| crystal | space group | functional | k²_max (thickness-shear mode) [%] | thin-film piezo coefficient e31f (max.) [C/m²] | maximum harvesting FOM (e31,f)²/(ε_0ε_r) [GPa] |
|---|---|---|---|---|---|
| SrCaZnSb2 | No. 36 | r2SCAN+rVV10 and r2SCAN | 9.3 | 0.87 | 3.9 |
| beta-KBiP2Se6 | - | r2SCAN+rVV10 and r2SCAN | 14.7 | 0.71 | 3.0 |
| AgFe(SeO3)2 | No. 33 | r2SCAN+U and HSE06 | 0.6 | 0.14 | 0.19 |
| ordered Ga0.25Al0.75As | No. 215 | DFT (r2SCAN) | 0.2 | 0.11 | 0.1 |
| ordered Cd0.5Zn0.5Se | No. 31 | r2SCAN+rVV10 and r2SCAN | 1.5 | 0.26 | 0.8 |
| BaMnSnF6 | No. 143 | r2SCAN+U and HSE06 | 10.2 | 1.50 | 8.4 |
| NaSiBO4 | P63 | DFT (r2SCAN) | 1.2 | 0.26 | 1.2 |
| FeW3(PO4)6 | No. 1 | r2SCAN+U and HSE06 | 1.1 | 0.35 | 1.3 |
| SeS2 | No. 1 | r2SCAN+rVV10 and r2SCAN | 1.7 | 0.08 | 0.2 |
| NH4NaMnP2O7·3H2O | No. 9 | r2SCAN+U and HSE06 | 0.8 | 0.21 | 0.64 |
| MgCr2SnSe6 | No. 146 | r2SCAN and HSE06 | 0.8 | 0.27 | 0.5 |
| Ba2BiAlS5 | Cmc21 | r2SCAN+rVV10 and r2SCAN | 1.2 | 0.30 | 0.66 |
| Zn(OH)2 | P212121 | DFT (r2SCAN) | 0.4 | 0.11 | 0.26 |
| ordered Mg0.75Zn0.25O | No. 215 | DFT (r2SCAN) | 11.6 | 0.77 | 10.7 |
| FeTaMoO6 | No. 102 | r2SCAN+U and HSE06 | 1.8 | 0.98 | 2.4 |
| half-Heusler TiNiSn | - | DFT (r2SCAN) | 3.0 | 0.88 | 3.0 |